{"compound": "Ru2CoPtAl4", "space_group": "Cmmm, #65", "system": "neutral Va_Co center, 32-site supercell, all Δμ = 0 relative to the elemental phases", "method": "r²SCAN+rVV10", "formation enthalpy [eV]": 1.37}
{"compound": "Pb3SnTe4", "space_group": "Cmmm, #65", "system": "neutral Va_Pb center (site 2 of 2), 32-site supercell, all Δμ = 0 relative to the elemental phases", "method": "BLYP", "remark": "doubtful: it includes the strain energy of another functional's geometry", "formation enthalpy [eV]": 1.49}
{"compound": "TaWS2Se2", "space_group": "R3m, #160", "system": "neutral Va_S center (next to 3 W), 24-site supercell, all Δμ = 0 relative to the elemental phases", "method": "BEEF-vdW", "remark": "doubtful: it includes the strain energy of another functional's geometry", "formation enthalpy [eV]": 3.45}
{"compound": "Ca2YCu9", "space_group": "C2/m, #12", "system": "neutral Va_Cu center (site 2 of 3), 36-site supercell, all Δμ = 0 relative to the elemental phases", "method": "r²SCAN+SOC", "remark": "doubtful: it includes the strain energy of another functional's geometry", "formation enthalpy [eV]": 1.07}
{"compound": "Au3In", "space_group": "Pm-3m, #221", "system": "neutral N_i center, Au-rich limit, 32-atom supercell", "method": "DFT-PBEsol", "remark": "doubtful", "formation enthalpy [eV]": 2.61}
{"compound": "SbGaTe3", "space_group": "P-1, #2", "system": "neutral Sb_Te center (site 2 of 3), 30-site supercell, all Δμ = 0 relative to the elemental phases", "method": "HSE06+D3(BJ)", "remark": "doubtful: it includes the strain energy of another functional's geometry", "formation enthalpy [eV]": 1.04}
{"compound": "K2NaCoN6O12", "space_group": "Fm-3, #202", "system": "neutral Va_O center, 44-site supercell, all Δμ = 0 relative to the elemental phases", "method": "SCAN+rVV10", "remark": "doubtful: it includes the strain energy of another functional's geometry", "formation enthalpy [eV]": 2.20}
{"compound": "ordered PtSSe0.8Te0.2", "space_group": "P3m1, #156", "system": "neutral O_i center, 45-site supercell, all Δμ = 0 relative to the elemental phases", "method": "TM", "remark": "doubtful: it includes the strain energy of another functional's geometry", "formation enthalpy [eV]": -0.97}
{"compound": "ordered HfTa0.5Nb0.5C2", "space_group": "R-3m, #166", "system": "neutral Va_Ta center, 32-site supercell, all Δμ = 0 relative to the elemental phases", "method": "optB88-vdW", "remark": "doubtful: it includes the strain energy of another functional's geometry", "formation enthalpy [eV]": 6.82}
{"compound": "calcium carbonate", "space_group": "P-1, #2", "system": "neutral Va_Ca center, 30-site supercell, all Δμ = 0 relative to the elemental phases", "method": "MACE-MPA-0+D3(BJ) (machine-learned potential)", "formation enthalpy [eV]": 9.19}
{"compound": "IrRh2Al8", "space_group": "P1, #1", "system": "neutral Va_Al center (site 6 of 8), 33-site supercell, all Δμ = 0 relative to the elemental phases", "method": "DFT-HSE06", "remark": "doubtful: it includes the strain energy of another functional's geometry", "formation enthalpy [eV]": 1.35}
{"compound": "CuTi2Bi3", "space_group": "P-4m2", "system": "neutral Bi-on-Ti antisite, 24-atom cell, from the pure elements", "method": "rMS-RPBEl", "remark": "doubtful: it includes the strain energy of another functional's geometry", "formation enthalpy [eV]": 1.40}
{"compound": "RbBaHgBi", "space_group": "F-43m, #216", "system": "neutral Ba_Rb center, 32-site supercell, all Δμ = 0 relative to the elemental phases", "method": "DFT-r2SCAN", "remark": "doubtful", "formation enthalpy [eV]": -0.74}
{"compound": "RuMn3S6", "space_group": "R-3, #148", "system": "neutral Va_Mn center (site 2 of 2), 30-site supercell, all Δμ = 0 relative to the elemental phases", "method": "DFT-HSE06", "remark": "not the ground state; doubtful: it includes the strain energy of another functional's geometry", "formation enthalpy [eV]": 1.98}
{"compound": "Y2ScInO", "space_group": "P4/mmm, #123", "system": "neutral Va_O center, 30-site supercell, all Δμ = 0 relative to the elemental phases", "method": "DFT-r2SCAN", "formation enthalpy [eV]": 6.94}
{"compound": "MnWN2", "space_group": "P63/mmc, #194", "system": "neutral Va_Mn center, 32-site supercell, all Δμ = 0 relative to the elemental phases", "method": "DFT-PBEsol", "formation enthalpy [eV]": -0.19}
{"compound": "HfNi4P2", "space_group": "P42/mnm, #136", "system": "neutral Va_P center, 28-site supercell, all Δμ = 0 relative to the elemental phases", "method": "r²SCAN+rVV10", "formation enthalpy [eV]": 3.53}
{"compound": "Cs2K2ZnSb2", "space_group": "R-3m, #166", "system": "neutral Va_Sb center, 28-site supercell, all Δμ = 0 relative to the elemental phases", "method": "DFT-r2SCAN", "formation enthalpy [eV]": 2.92}
{"compound": "V3Cr3Mn2", "space_group": "Pmmm, #47", "system": "neutral Va_V center (site 3 of 3), 32-site supercell, all Δμ = 0 relative to the elemental phases", "method": "r²SCAN+rVV10", "formation enthalpy [eV]": 4.42}
{"compound": "KCd4As3", "space_group": "R-3m, #166", "system": "neutral Va_K center, 32-site supercell, all Δμ = 0 relative to the elemental phases", "method": "DFT-r2SCAN", "formation enthalpy [eV]": 2.42}
{"compound": "Zr3Nb2CN4", "space_group": "Cm", "system": "neutral C-on-N antisite (site 1 of 4), 30-atom cell, from the pure elements", "method": "DFT-PBEsol", "formation enthalpy [eV]": 1.46}
{"compound": "Ga6AlAs4Sb3", "space_group": "P1", "system": "neutral As-on-Sb antisite (site 3 of 3), 28-atom cell, from the pure elements", "method": "DFT-r2SCAN", "formation enthalpy [eV]": -0.43}
{"compound": "Fe4CoPd2Ni", "space_group": "P4/mmm, #123", "system": "neutral N_i center, 32-site supercell, all Δμ = 0 relative to the elemental phases", "method": "r²SCAN+rVV10", "remark": "doubtful: it includes the strain energy of another functional's geometry", "formation enthalpy [eV]": -0.43}
{"compound": "TiIrAl5", "space_group": "P4/mmm, #123", "system": "neutral Ti_Al center (11-fold site), 28-site supercell, all Δμ = 0 relative to the elemental phases", "method": "DFT (LDA)", "remark": "doubtful: it includes the strain energy of another functional's geometry", "formation enthalpy [eV]": 0.16}
{"compound": "Cd8S6SeTe", "space_group": "R3m", "system": "neutral Cd vacancy (site 5 of 8), 48-atom cell, from the pure elements", "method": "DFT-r2SCAN", "formation enthalpy [eV]": 4.40}
{"compound": "AgCu7", "space_group": "P2/m, #10", "system": "neutral Va_Ag center, Cu-rich limit, 32-atom supercell", "method": "PET-OMat-S (machine-learned potential)", "formation enthalpy [eV]": 0.97}
{"compound": "La5Zn2Sn", "space_group": "I4/mcm", "system": "neutral La vacancy (14-fold site), 32-atom cell, from the pure elements", "method": "DFT-PBEsol", "formation enthalpy [eV]": 1.61}
{"compound": "ordered Cs0.5K0.5ZnAs", "space_group": "P-3m1, #164", "system": "neutral As_i center, 24-site supercell, all Δμ = 0 relative to the elemental phases", "method": "DFT-PBEsol", "formation enthalpy [eV]": 1.46}
{"compound": "Ba3Sr3Ca8", "space_group": "P-1, #2", "system": "neutral Va_Sr center (next to 4 Ba, 6 Ca and 2 Sr), 28-site supercell, all Δμ = 0 relative to the elemental phases", "method": "PET-OMAD-S (machine-learned potential)", "formation enthalpy [eV]": 0.77}
{"compound": "cotunnite-type calcium hydride", "space_group": "Pnma, #62", "system": "neutral He_i center, Ca-rich limit, 24-atom supercell", "method": "DFT-PBEsol", "formation enthalpy [eV]": 1.41}
{"compound": "CeMnSi", "space_group": "P4/nmm, #129", "system": "neutral Va_Mn center, 24-site supercell, all Δμ = 0 relative to the elemental phases", "method": "r²SCAN-L", "remark": "doubtful: it includes the strain energy of another functional's geometry", "formation enthalpy [eV]": 0.96}
{"compound": "Bi2Sb4Se4Te5", "space_group": "P1", "system": "neutral Se-on-Sb antisite (site 2 of 4), 30-atom cell, from the pure elements", "method": "r²SCAN+D3(BJ)-ATM", "remark": "doubtful: it includes the strain energy of another functional's geometry", "formation enthalpy [eV]": 1.22}